Simulation summary

tetragonal Sc2BC2 (I4/mmm, No. 139), r²SCAN geometry
functional: HSE06 + Boltzmann transport with a constant mean free path
remark: not checked against measurements
three-axis-averaged transverse orbital Δρ/ρ(0) at Bℓ = 100 T nm (ℓ the mean free path): 0.34 %
three-axis-averaged transverse orbital Δρ/ρ(0) at Bℓ = 1000 T nm (ℓ the mean free path): 13 %
orbital magnetoresistance with field parallel to current (average of three axes, B times mean free path = 100 T nm): 0.17 %
orbital magnetoresistance with field parallel to current (average of three axes, B times mean free path = 1000 T nm): 8.5 %

SiH3OCH(CH3)2* → CH3CH(CH3)O* + SiH3* on Si-terminated C54-TiSi2(111)
functional: rev-vdW-DF2
remark: not checked against measurements
ΔE_r (each adsorbed species calculated separately): -0.16 eV

the gas-phase dissociative electron attachment e⁻ + B2(OH)4 → HOBB(OH)2 + OH⁻, parent molecule: tetrahydroxydiboron
functional: CCSD(T)//ωB97X-D3(BJ)
remark: not checked against measurements
thermochemical reaction threshold ΔE(0 K): 4.55 eV

aqueous cleavage of the Si-O bond of Si(OH)2-O in the ring Si(OH)2O(SiH2O)2 (a cluster model of strained SiO2) by acid hydrolysis with H3O⁺, explicit solvation by 3 further H2O, 1 mol dm⁻³ etchant, by an associative mechanism
functional: ωB97M-V/SMD//B3LYP-D4
remark: this method missed its lab check; probably too high, as the hydronium must stay beside the bond
ΔG‡(25 °C, largest rise from reactants or any earlier minimum): 93.7 kJ mol⁻¹
log10 of the reaction rate per bond in 1/s from the Eyring equation at 25 °C with 1 M etchant: -3.6
log k_2 (Eyring, per bond, k_2 in M⁻¹ s⁻¹, 25 °C, infinite dilution): -3.6

low-density amorphous InGaZnO4 (5.53 g/cm³), H atom (neighbours Ga at 1.67 Å (which has 4 O), In at 2.00 Å (5 O); nearest O at 2.46 and 2.53 Å) at an O vacancy holding one H (charge 0; as H on metal; the missing O was bonded to 3 In and 1 Ga; nearest metals Ga at 1.9 Å, In at 2.3 Å, In at 2.5 Å, In at 2.8 Å and In at 2.9 Å)
functional: r2SCAN meta-GGA
remark: a learned potential made the glass; this form is never the stable one in HSE06
integrated s spin density within the atom's PAW sphere: 0.006 electrons

monoclinic hafnium dioxide (P2_1/c, No. 14), V(Hf) defect, minimum-energy configuration at every charge state
functional: DD-r²SCAN
remark: a doubtful state; not checked against measurements
minimum principal component of the elastic dipole tensor, charge state -4, Fermi level at the valence band maximum (positive for expansion): 5.8 eV
intermediate principal value of the elastic dipole tensor (positive = expansive) for charge state -4, Fermi level at the VBM: 8.8 eV
largest principal elastic dipole component, q = -4, Fermi level referenced to and set at the VBM (positive sign for lattice dilation): 24.4 eV

gaseous CoCl2(NH2), name: amidodichlorocobalt
functional: binary-encounter-Bethe (BEB) theory on Hartree-Fock orbitals with an ωB97M-V threshold
remark: not checked against measurements; Hartree-Fock's electronic state may differ from DFT's
σ_max (total electron-impact ionization): 11.0 Å²
electron energy at which the ionization cross section peaks: 77 eV

2×1-reconstructed Si(100) slab with both atoms of every dimer singly Cl-terminated, C atom (in C7H6O; bonded to H, O and C, and to Si of the surface) of reacted benzaldehyde (inserted into a surface Si-Si bond), 0.85 nm⁻² coverage
functional: PBEsol ΔSCF on r²SCAN+rVV10 geometries
remark: its lab check passed, but had no case like this; other products may be lower
C 1s core-level binding energy (CLBE, from the surface's pre-adsorption vacuum level, aligned to one measured peak): 290.97 eV